Calculated properties

crystal  system  functional  remark  result
H2S adsorbed on α-cristobalite SiO2(101) with 4.9 single silanols per nm²  coverage 0.61 per nm², intact  ωB97M-V//r²SCAN+rVV10  the same calculation in r2SCAN+rVV10 missed its lab check  energy of adsorption, negative when adsorption is favorable -0.37 eV
Hf(MeCp)2Me(OMe) adsorbed on amorphous Si2N2O with 1.7 NH2, 3.4 OH and 3.4 NH per nm²  adsorbed without dissociation, 0.85/nm²  ωB97M-V//r²SCAN+rVV10  not checked against measurements; one small patch, and a learned potential made the glass; the surface is metastable, as it has a lower form  energy of adsorption, negative when adsorption is favorable -1.21 eV
atomic F adsorbed on hydroxylated α-Al2O3(0001), with 5.1 terminal OH and 5.1 bridging OH per nm²  adsorbate loading of 0.73 per nm²  rev-vdW-DF2//r²SCAN+rVV10  not checked against measurements; the gap nearly closes, so it's sensitive to the cell and method; a bond of the surface opens  energy of adsorption, negative when adsorption is favorable -3.12 eV; E(adsorbate/surface) − E(surface) − ½E(F2) -1.94 eV
H2 adsorbed on bare AlN(10-10)  coverage 1.08 per nm², intact  HSE06-D3//r²SCAN+rVV10  not checked against measurements; at best metastable, as a reacted form is lower in r2SCAN+rVV10  energy of adsorption, negative when adsorption is favorable -0.32 eV
HNEtMe adsorbed on bare NiSi(010), in the setting Pnma, whose b is the shortest axis  adsorbed without dissociation, 0.89/nm²  rev-vdW-DF2  not checked against measurements; may include a relaxation of the slab itself; the thin slab distorts; the surface is metastable, as it has a lower form  energy of adsorption, negative when adsorption is favorable -1.59 eV
Al(CH3)3 adsorbed on Rh(111) precovered with 7.0 CH3 per nm²  1.01 nm² cell  optB88-vdW//rev-vdW-DF2  the same calculation in rev-vdW-DF2 missed its lab check on clean surfaces  E_ad (negative = bound) -0.82 eV
H adsorbed on Si(100)-(2×1):F, one F per dimer atom  adsorbate loading of 0.85 per nm²  rev-vdW-DF2//r²SCAN+rVV10  not checked against measurements; a bond of the surface opens  energy of adsorption, negative when adsorption is favorable -1.51 eV; E(adsorbate/surface) − E(surface) − ½E(H2) 0.92 eV
SiH3N(CH3)2 adsorbed on (112)-oriented, Si-terminated tetragonal MoSi2 after prior adsorption of 12.1 O atoms/nm²  in-plane cell area 1.24 nm²  rev-vdW-DF2  this method missed its lab check on clean surfaces; the surface itself rearranges; the layer has a lower arrangement that the search missed; may include a further rebuilding of the surface  E_ad (negative = bound) -1.48 eV; weakening of adsorption relative to the clean surface (positive if weaker) -0.20 eV